First-principles data

[DFT-HSE06] Ti2Mo3 (R-3m) (remark: doubtful: it includes the strain energy of another functional's geometry): enthalpy of formation = -0.1 eV atom⁻¹
[DFT-r2SCAN] Ti3Mo13 (Amm2), neutral antisite Mo on the Ti sublattice (next to 11 Mo and 3 Ti), 32-site supercell, μ_Ti at the Ti-rich limit: energy of formation = 0.3 eV
[B1WC] montroydite (mercuric oxide), Cd on the Hg site, 1 of 16 replaced: calculated widest DOS gap near the Fermi level EF = 2.172 eV, calculated HOMO-LUMO energy gap ΔEHL = 2.172 eV [experiment: undoped HgO (Pnma): band gap = 2.2 eV]
[DFT-r2SCAN] beryllium nitride (Be3N2), thin (10-10)-oriented layer, ≈7 Å thick, Be → Mg substitution at the outermost Be sites: calculated bandgap = 1.3 eV
[rev-vdW-DF2] TaMoReS6 (Cm), 2D slab, 2 ML (remark: doubtful): ionisation energy = 5.5 eV
[DFT-r2SCAN] NiAs-type magnesium telluride: lattice constant a = 4.208 Å, unit cell dimension c = 6.865 Å
[DFT-r2SCAN] MgZrPdZn (F-43m): lattice constant a = 6.516 Å
[HISS] Zr3Pd4P4 (Immm), Te on the P site (8-fold site), 1 of 12 replaced: near-Fermi-level density of states (DOS, window half-width ≈ 0.4 eV) = 0.269 states/eV per atom
[DFT-r2SCAN] Sc2AgAuSn2S8 (Imm2): volume per atom = 22 Å^3/atom
[DFT (LDA)] Hf3Mn2Ir (P4/mmm), (101) surface, 12.0 Å film: work function φ = 3.4 eV
[r²SCAN+SOC] Sr3Si5 (P31m): near-Fermi-level density of states (DOS, window half-width ≈ 0.4 eV) = 0.273 states/eV per atom
[PBEsol+U] Ca4FeO5 (I4/m) (remark: doubtful: the run may have ended in a false, metastable or unconverged electronic or spin state): near-Fermi-level density of states (DOS, window half-width ≈ 0.2 eV) = 0.361 states/eV per atom, near-EF spin polarization = -100 %
[PET-MAD-S 1.6 (machine-learned potential)] ZrRhCuSi2 (I-4m2): modulus of rigidity (Hill average) = 67.92 GPa, Hill Young's modulus EH = 180.1 GPa, second-order elastic constant C11 = 226.8 GPa, second-order elastic constant C12 = 140.5 GPa, second-order elastic constant C13 = 134.9 GPa, second-order elastic constant C33 = 280.1 GPa
[DFT-r2SCAN] MoVSe2Te2 (P3m1), Cr substituting for V, 1 in 4 (remark: doubtful: it includes the strain energy of another functional's geometry): substitutional energy = 0.9 eV
[rev-vdW-DF2] Ti2Ru3Ir3Al4 (Imm2): near-Fermi-level density of states (DOS, window half-width ≈ 0.4 eV) = 0.275 states/eV per atom
[WC] Mg3Y3PtCuZn (P3), neutral Mg self-interstitial, 27-atom supercell: near-Fermi-level density of states (DOS, window half-width ≈ 0.4 eV) = 0.684 states/eV per atom
[DFT-r2SCAN] Mg2Sn2GeO8 (C2/m): enthalpy of formation = -2.1 eV atom⁻¹
[mBEEF] Ru7IrSi8 (Fmmm), neutral Ru vacancy (site 3 of 3), 32-atom cell (remark: doubtful): near-Fermi-level density of states (DOS, window half-width ≈ 0.4 eV) = 0.168 states/eV per atom
[DFT-PBEsol] BaScAuSe3 (P2_1/m): B0 = 50 GPa
[DFT-r2SCAN] PbGeTeO6 (P312), vanadium on the Te site, 1 of 6 replaced: lattice constant a = 5.092 Å, unit cell dimension c = 5.375 Å, mean dopant-site bond length (CN = 6) = 1.880 Å, ΔV_atom/V_atom = -2.294 %
[DFT-r2SCAN] α-tungsten trioxide (P4/nmm), Bi on the W site, 12.5% Bi doping: calculated widest DOS gap near the Fermi level EF = 1.656 eV, calculated HOMO-LUMO energy gap ΔEHL = 0.000 eV [experiment: undoped WO3 (P21/c): band gap = 2.8 eV (approximate)]
[DFT-r2SCAN] hexagonal Mn3Ge (P6_3/mmc), Be on the Ge site, 1 of 6 replaced: substitutional energy = 0.7 eV
[DFT-r2SCAN] Ag2CuAl (P2/m), neutral C at an interstitial site, 32-atom supercell: near-Fermi-level density of states (DOS, window half-width ≈ 0.4 eV) = 0.261 states/eV per atom
[DFT (LDA)] Ba4SbTe2Br (1 0 0) surface (I4/mmm), 10.3 Å thin film: ionisation energy = 3.5 eV
[DFT-r2SCAN] Ga5AlN6 (Pm), neutral O at an interstitial site, 24-site supercell, all Δμ = 0 relative to the elemental phases: energy of formation = 1.6 eV
[PBEsol+SOC] MnAl2 (0 1 0) surface (Fddd), 3.9 Å thin film: near-Fermi-level density of states (DOS, window half-width ≈ 0.2 eV) = 0.959 states/eV per atom, highest spin moment of any atom = 2.573 Bohr magnetons, max. abs. orbital moment on a single atom = 0.034 Bohr magnetons
[DFT-PBEsol] MgY2Ag5 (I4/mmm), Gd on the Y site, 1 of 8 replaced: substitutional energy = 0.1 eV
[DFT-PBEsol] K2MnGeF6 (10-10) surface (R-3), 3.5 Å thin film: highest spin moment of any atom = 3.922 Bohr magnetons
[DFT (LDA)] titanite-type CaAlSiO4F, In on the Si site, 1 of 4 replaced: cell spin magnetic moment = 1 Bohr magnetons, highest spin moment of any atom = 0.381 Bohr magnetons
[DFT-HSE06] CdBi2PbO6 (R3), F substituting for O (site 1 of 2), 1 in 24 (remark: doubtful: the cells may differ in a second way, such as a distortion that only some of them made, so their differences needn't come from the stated change): substitutional energy = -1.4 eV
[DFT-HSE06] Ti2Ni2CuAl5 (P4/mbm), (100) surface, 13.0 Å film: work function φ = 4.4 eV
[SCAN] CuCdHgAlS4 (I-4): calculated bandgap = 0.8 eV